Computed values

DD-r²SCANH with spin-orbit coupling gives SbSiTe3 (space group #148) a minimum direct energy gap less the fundamental gap with the dielectric-dependent hybrid DD-r²SCANH of 0.01 eV.
DFT (r2SCAN) predicts that carbon at an interstitial site (C_i) in SrLaGa4 (space group #191) has a C binding energy (one added atom) of -1.95 eV, a ΔV_rel(C_i) of 3.8 Å³ and a M_tot(host cell + one C atom) − M_tot(host cell) of 0.00 μ_B.